First-principles data

optB88-vdW//rev-vdW-DF2 run on Al(C2H5)3 on Al/Ni-terminated NiAl(110) + 3.0 Me-amd/nm² precoverage, 1.64 nm² cell, Me-amd: N,N'-dimethylacetamidinate (remark: the same calculation in rev-vdW-DF2 missed its lab check on clean surfaces) finished: adsorption energy (negative if bound) = -0.79 eV
rev-vdW-DF2//r2SCAN+rVV10 run on hydroxylated m-HfO2(001) with 7.6 bridging OH per nm², reaction O-H* + O-Mg(C5H5)* → (O)2Mg* + CpH (later ligand exchange; following O-H* + MgCp2 → O-Mg(C5H5)* + CpH; the grafted Mg is bonded to two O and one OH of the surface), in-plane supercell area of 1.06 nm² (remark: r2SCAN+rVV10 missed its lab check on barriers; the path ends above the lowest product, and the step's own rise may be far lower) finished: overall barrier (largest rise from any state to a later one, desorption included) = 2.21 eV